DFT results

* tetragonal Al<sub>5</sub>Ni<sub>3</sub>Mo<sub>4</sub>B<sub>4</sub> in I-4m2: r2SCAN shear modulus of elasticity 121.8 GPa, Young's modulus E 308 GPa
* rhombohedral GaCoLa<sub>2</sub>O<sub>6</sub> in R-3: r²SCAN+U shear modulus of elasticity 73.5 GPa, Young's modulus E 196 GPa
* scheelite-type ScLiF<sub>4</sub>: r2SCAN shear modulus of elasticity 34 GPa, Young's modulus E 92 GPa
* 2H-TaLiSe<sub>2</sub>: r2SCAN shear modulus of elasticity 52.9 GPa, Young's modulus E 129 GPa
* alpha-PbO2-type SnO<sub>2</sub> in Pbcn: r2SCAN shear modulus of elasticity 91 GPa, Young's modulus E 238 GPa [lab value: SnO2 (P42/mnm): Young's modulus = 263 GPa (298 K); SnO2 (rutile, P42/mnm): shear modulus = 101.67 GPa (298 K, Hill average from single-crystal constants, ultrasonic pulse)]
* trigonal MoAlInO<sub>6</sub> in P321: r²SCAN+U shear modulus of elasticity 84 GPa
* monoclinic Sm<sub>2</sub>VO<sub>8</sub>P in Pc: r2SCAN shear modulus of elasticity 56 GPa, Young's modulus E 145 GPa
* rhombohedral CoAc<sub>2</sub>YO<sub>6</sub> in R-3: r²SCAN+U shear modulus of elasticity 38 GPa, Young's modulus E 105 GPa
* La2Ni2I in P-1: r2SCAN shear modulus of elasticity 14.8 GPa, Young's modulus E 40.3 GPa
* rhombohedral Cu<sub>4</sub>SrP<sub>2</sub> in R-3m: r2SCAN shear modulus of elasticity 31 GPa, Young's modulus E 84 GPa
* orthorhombic Sr<sub>3</sub>H<sub>3</sub>I<sub>2</sub>Br in Pmm2: r²SCAN+rVV10 shear modulus of elasticity 18.4 GPa, Young's modulus E 45.4 GPa
* triclinic Li<sub>2</sub>WO<sub>4</sub>·H<sub>2</sub>O in P1: r2SCAN shear modulus of elasticity 13.7 GPa, Young's modulus E 35.1 GPa
* KI5O13 in C2: r²SCAN+rVV10 shear modulus of elasticity 14.8 GPa, Young's modulus E 37.7 GPa
* YMgPd2 in Fm-3m: r2SCAN shear modulus of elasticity 25 GPa, Young's modulus E 68 GPa
* trigonal Cd<sub>2</sub>CaP<sub>2</sub> in P-3m1: r2SCAN shear modulus of elasticity 38 GPa, Young's modulus E 95 GPa
* cubic In<sub>2</sub>SrO<sub>4</sub> in Fd-3m: r2SCAN shear modulus of elasticity 31 GPa, Young's modulus E 86 GPa
* orthorhombic Ge<sub>2</sub>ON<sub>2</sub> in Cmc2<sub>1</sub>: r2SCAN shear modulus of elasticity 66 GPa, Young's modulus E 157 GPa
* orthorhombic NbLi<sub>3</sub>O<sub>4</sub> in Pmn2<sub>1</sub>: r2SCAN shear modulus of elasticity 30.6 GPa, Young's modulus E 79.1 GPa
* monoclinic K<sub>2</sub>NbO<sub>4</sub>H in Pc: r2SCAN shear modulus of elasticity 27.2 GPa, Young's modulus E 70 GPa
* Ac2CoAlO6 in Fm-3m: r²SCAN+U shear modulus of elasticity 133 GPa, Young's modulus E 328 GPa
* orthorhombic TiTl<sub>2</sub>O<sub>3</sub> in Pnma: r²SCAN+rVV10 shear modulus of elasticity 15.8 GPa, Young's modulus E 41.5 GPa
* monoclinic Sc<sub>2</sub>SrS<sub>4</sub> in P2/m: r2SCAN shear modulus of elasticity 36.8 GPa, Young's modulus E 91 GPa
* hexagonal SnCdNa<sub>2</sub> in P6<sub>3</sub>/mmc: r2SCAN shear modulus of elasticity 21 GPa, Young's modulus E 49 GPa
* orthorhombic Al<sub>2</sub>CuMo<sub>2</sub>B<sub>2</sub> in Cmmm: r2SCAN shear modulus of elasticity 109 GPa, Young's modulus E 278 GPa
* rhombohedral CsTaB<sub>2</sub>O<sub>6</sub> in R-3m: r2SCAN shear modulus of elasticity 41 GPa, Young's modulus E 102 GPa
* monoclinic Ni<sub>8</sub>Ta<sub>8</sub>GeSi<sub>7</sub> in Pm: r2SCAN shear modulus of elasticity 106 GPa, Young's modulus E 277 GPa
* Ga2SnSiS6 in P1: r²SCAN+rVV10 shear modulus of elasticity 16.8 GPa, Young's modulus E 41.8 GPa
* rhombohedral TaCaN<sub>2</sub> in R-3m: r2SCAN shear modulus of elasticity 157.7 GPa, Young's modulus E 380 GPa
* tetragonal scheelite VBiO<sub>4</sub>: r2SCAN shear modulus of elasticity 46 GPa, Young's modulus E 124 GPa
* Ca2OF2 in P-3m1: r2SCAN shear modulus of elasticity 45 GPa, Young's modulus E 116 GPa
* CsTlF3 in Fm-3m: r²SCAN+rVV10 shear modulus of elasticity 13.3 GPa, Young's modulus E 36 GPa
* monoclinic Ti<sub>2</sub>La<sub>2</sub>O<sub>7</sub> in P2<sub>1</sub>: r2SCAN shear modulus of elasticity 69 GPa, Young's modulus E 179 GPa